Computed values

- NiPdMg2 (#123), Co substituting for Ni (Co_{Ni}), with 25% cobalt: DFT-r2SCAN density of states within about 0.4 eV of the Fermi level 0.393 states/eV per atom, spin polarisation near the Fermi level -4.44 %, net spin moment of the cell 0.458 μB, largest spin moment on one atom 1.524 μB
- Zr9Hf3O4 (#155), neutral B interstitial defect (B_{i}), 32 atoms/cell: DFT-PBEsol density of states within about 0.4 eV of the Fermi level 0.638 states/eV per atom
- MoSc6As2 (#189), Mn substituting for Sc (Mn_{Sc}) (12-fold site), 1/18 substitution: DFT-PBEsol density of states within about 0.4 eV of the Fermi level 0.828 states/eV per atom, spin polarisation near the Fermi level 0.88 %, net spin moment of the cell 2.951 μB, largest spin moment on one atom 2.893 μB
- Ta2SiGe (#25): WC density of states within about 0.4 eV of the Fermi level 0.401 states/eV per atom
- CuPt14Ta (#123): DFT-r2SCAN density of states within about 0.4 eV of the Fermi level 1.005 states/eV per atom
- In3Pd2 (#164), Fe substituting for Pd (Fe_{Pd}), 1/12 substitution: DFT-HSE06 (remark: doubtful) density of states within about 0.4 eV of the Fermi level 0.252 states/eV per atom
- Ta10Ge5Si (#22), neutral Ta vacancy defect (Vac_{Ta}) (11-fold site), 32 atoms/cell: HSEsol density of states within about 0.4 eV of the Fermi level 0.266 states/eV per atom
- TaTiSr2O6 (#225), neutral Sr vacancy defect (Vac_{Sr}), 30 atoms/cell: DFT-PBEsol density of states within about 0.4 eV of the Fermi level 0.159 states/eV per atom
- HfRuGa5 (P4/mmm), neutral Ru-on-Ga antisite (11-fold site), 28-atom cell: DFT-PBEsol density of states within about 0.4 eV of the Fermi level 0.439 states/eV per atom
- Pt3IrGe4 (#6), neutral Pt vacancy defect (Vac_{Pt}) (site 1 of 3), 32 atoms/cell: DFT-HSE06 density of states within about 0.4 eV of the Fermi level 0.198 states/eV per atom
- CuAuPdY3Mg3 (#143), neutral native Y interstitial (Y_{i}), 27 atoms/cell: r2SCAN+SOC (remark: doubtful: a label or description may not fit the structure that was computed) density of states within about 0.4 eV of the Fermi level 0.641 states/eV per atom
- Mo2Cu3O9 (#2), Se substituting for Cu (Se_{Cu}) (site 1 of 3), 1/6 substitution: DFT-PBEsol density of states within about 0.4 eV of the Fermi level 0.236 states/eV per atom, spin polarisation near the Fermi level -34.07 %, net spin moment of the cell 2.993 μB, largest spin moment on one atom 0.484 μB
- AlCo2Si2 (#164), Ir substituting for Co (Ir_{Co}), 1/18 substitution: HSEsol density of states within about 0.4 eV of the Fermi level 0.234 states/eV per atom
- Fe2Y2CSi2 (#12), neutral Fe vacancy defect (Vac_{Fe}), 28 atoms/cell: DFT-PBEsol density of states within about 0.4 eV of the Fermi level 0.542 states/eV per atom
- MoTaZr2C4 (#1): DFT-r2SCAN density of states within about 0.4 eV of the Fermi level 0.354 states/eV per atom
- Ni6PtCo2Fe3 (#156): optB88-vdW density of states within about 0.4 eV of the Fermi level 1.255 states/eV per atom, spin polarisation near the Fermi level -54.60 %, largest spin moment on one atom 2.644 μB
- CuIrMg2O6 (#146), Ni substituting for Cu (Ni_{Cu}), 1/4 substitution: r2SCAN+rVV10 (remark: doubtful: the cells may be in different spin or electronic states, so their differences needn't come from the stated change) density of states within about 0.4 eV of the Fermi level 0.348 states/eV per atom
- Mo3TiSe6Te2 (#44), Br substituting for Se (Br_{Se}) (next to 3 Mo), 1/12 substitution: DFT (LDA) density of states within about 0.4 eV of the Fermi level 0.336 states/eV per atom
- B20 AlPt (#198), Zn substituting for Pt (Zn_{Pt}), 1/16 substitution: BEEF-vdW density of states within about 0.4 eV of the Fermi level 0.137 states/eV per atom
- FePt3 (P63/mmc), neutral Pt vacancy, 24-atom cell: DFT-HSE06 density of states within about 0.4 eV of the Fermi level 0.392 states/eV per atom, spin polarisation near the Fermi level -17.37 %, largest spin moment on one atom 3.821 μB
- Ta5Ti3C8 (C222): DFT-HSE06 density of states within about 0.4 eV of the Fermi level 0.241 states/eV per atom
- Sn2In3CoCa3 (#189), Cd substituting for Sn (Cd_{Sn}), 1/6 substitution: DFT-PBEsol density of states within about 0.4 eV of the Fermi level 0.572 states/eV per atom
- antiperovskite PbYb3O: optB86b-vdW density of states within about 0.4 eV of the Fermi level 0.058 states/eV per atom
- Al4Ni8Ti2ScZr (#139): DFT-PBEsol density of states within about 0.4 eV of the Fermi level 0.704 states/eV per atom, energy of mixing from ScTiNi4Al2 and ZrTiNi4Al2 in the P4/mmm structure -1.183 meV/atom
- orthorhombic LaTiO3 (Pnma), Br substituting for O (4-fold site), 1 in 24: DFT (LDA) density of states within about 0.4 eV of the Fermi level 0.469 states/eV per atom
- Mo5W5V2 (#12), neutral vanadium vacancy defect (Va_{V}), 36 atoms/cell: r2SCAN+SOC density of states within about 0.4 eV of the Fermi level 0.507 states/eV per atom
- Al3Cu8Ru (#156), neutral Al vacancy defect (Vac_{Al}) (next to 13 Cu and 1 Ru), 48 atoms/cell: rev-vdW-DF2 density of states within about 0.4 eV of the Fermi level 0.354 states/eV per atom
- Al2CuRh3 (#123), neutral Rh vacancy defect (Vac_{Rh}) (8-fold site), 24 atoms/cell: DFT-r2SCAN density of states within about 0.4 eV of the Fermi level 0.464 states/eV per atom
- Bi3Mg4 (#220), Ag substituting for Mg (Ag_{Mg}), with 12.5% silver: DFT-PBEsol density of states within about 0.4 eV of the Fermi level 0.488 states/eV per atom
- Ni2TiSi2 (#139), Al substituting for Si (Al_{Si}), with 25% aluminum: DFT-HSE06 density of states within about 0.4 eV of the Fermi level 0.522 states/eV per atom
- Zr3AlN (Cmcm), Hf substituting for Zr (14-fold site), 1 in 18: optPBE-vdW density of states within about 0.4 eV of the Fermi level 0.625 states/eV per atom
- SnTeS (#105): r2SCAN+D3(BJ) density of states within about 0.4 eV of the Fermi level 0.214 states/eV per atom, shear modulus (Hill average) 10.24 GPa, Young's modulus (Hill average) 27.18 GPa, energy of mixing from SnS2 and SnTe2 in the P42/nmc structure 67.15 meV/atom, Poisson's ratio (Hill average) 0.327